Calculated properties

Calculations on the band of the bend of OH bonded to Si (the 2nd highest in wavenumber of 3 such; 2 modes per cell) at the reacting site after the step Si-O-H* + HfCl4 → Si-O-HfCl3* + HCl (earlier: SiCl4 binds at O-H and loses Cl as HCl, then H2O replaces the grafted group's Cl with OH, releasing HCl (three times)) on α-cristobalite SiO2(101) with 4.9 single silanols per nm² (1.6 nm² cell) with r2SCAN+rVV10 (remark: such values missed their lab check in r2SCAN+rVV10; the product may have lower forms) yield a harmonic vibrational frequency (intensity-weighted average) of 1028 cm⁻¹.